Task: estimate the RPA@PBEsol//r²SCAN+rVV10 result for aniline adsorbed on bare W(110) (coverage 0.88 per nm², intact) (remark: not checked against measurements; the RPA's k-mesh may be too coarse).
Answer: binding energy to the surface (negative if bound) -3.18 eV

Q: What does transition-state theory on rev-vdW-DF2//r²SCAN+rVV10 give for the reaction N-H* + Ru(tmm)(CO)3 → N-Ru(CO)3(tmm·H)* (Ru(tmm)(CO)3 = tricarbonyl(trimethylenemethane)ruthenium) at a full inhibitor layer of dichlorodimethylsilane (bound by SiMe2Cl2 + H* → SiC2H6Cl* + HCl; 2.6 per nm²) on amorphous Si<sub>3</sub>N<sub>4</sub>, surface groups: 4.3 NH<sub>2</sub>/nm² + 4.3 NH/nm² (1.16 nm² cell, gas at 10 Pa) (remark: not checked against measurements; from a constrained structure, not a true saddle; its edge-sharing tetrahedra may be unusually reactive; one patch of a glass that a learned potential made; the product can fall back, so it assumes a further step that takes 1 s; the slab has a lower form; with estimated vibrations)?
A: The log10 of the net turnover frequency in s⁻¹ at 150 °C, neglecting competing reactions is -39.9, the log10 of the net turnover frequency in s⁻¹ at 250 °C, neglecting competing reactions is -34.9 and the log10 of the net turnover frequency in s⁻¹ at 350 °C, neglecting competing reactions is -31.5.